{"compound": "Ca4Cu2S5O", "space_group": "C2/m", "method": "MACE-MPA-0 (machine-learned potential)", "remark": "doubtful: the cell and its end members may not have kept one structure", "Ca2CuO3–Ca2CuS3 mixing energy (Immm endmembers as reference) [meV/atom]": 9.457}